Task: estimate the PBEsol, Reuss's bound at 300 K result for GdMnNiB6 in Imm2.
Answer: bulk modulus in the Reuss approximation at 300 K calculated with the PBEsol functional 222.2 GPa

Task: estimate the r2SCAN meta-GGA result for Zn2PF in I-42d.
Answer: E_f -0.99 eV/atom

Task: estimate the phonons at Γ and the response to a field (r2SCAN) result for ZnGa2P4 in P21 (temperature: 300, bands: hse06, carriers: holes, doping: 19).
Answer: AMSET input static dielectric constant ε0 11.2 and ħω_po 38 meV

Q: What does r2SCAN+U give for monoclinic Li2Cu2CoO5 in No. 12?
A: The E_f is -1.31 eV/atom.

Q: What does r2SCAN meta-GGA give for hexagonal Sc7P3 in No. 186?
A: The theoretical density is 3.42 g/cm3, the signed distance to the hull of all other phases (positive above) is 9 meV/atom, the cohesive energy is 4.90 eV/atom and the electronic density of states at the Fermi level N(EF) is 0.56 per eV per atom.

Task: estimate the optB86b-vdW result for monoclinic SrHSeBr in No. 12.
Answer: theoretical density 3.53 g/cm3 and signed distance to the hull of all other phases (positive above) 91 meV/atom

Task: estimate the r2SCAN meta-GGA result for orthorhombic NaMg2InS4 in No. 65.
Answer: calculated band gap 2.46 eV

Task: estimate the DFT (PBEsol) result for hexagonal Cs3PtAu2 in No. 194.
Answer: E_f -0.17 eV/atom

Q: What does r2SCAN+D4 give for Ti3H5Se8 in P-1?
A: The calculated band gap is 0.00 eV.

Q: What does HSE06 hybrid DFT give for trigonal Li6Ca5In4Cl20 in No. 147?
A: The calculated band gap is 4.64 eV.

Q: What does HSE06 hybrid DFT give for trigonal Bi2SeS2 in No. 164?
A: The calculated direct gap Eg^dir is 1.62 eV.

Task: estimate the r2SCAN meta-GGA result for cubic CaTe3 in No. 229.
Answer: E_f -0.85 eV/atom